Simulation summary

r2SCAN molecular dynamics gives the recoil ejection of F from the surface of initially clean Al(111) surface with F at a coverage of 10.9 × 10¹⁴ cm⁻² (single trajectory, topmost F bonded to 1 surface Al atom and given 8.906 eV of kinetic energy along the outward normal, 0.83 nm² supercell, T = 0 K) a normal kinetic energy of the F atom at 5.88 fs of 7.10 eV, a normal kinetic energy of the F atom at 12.74 fs of 4.89 eV, a normal kinetic energy of the F atom at 19.54 fs of 3.49 eV, a normal kinetic energy of the F atom at 29.22 fs of 2.52 eV, a normal kinetic energy of the F atom at 40.29 fs of 2.04 eV and a normal kinetic energy of the F atom at 50.22 fs of 1.86 eV.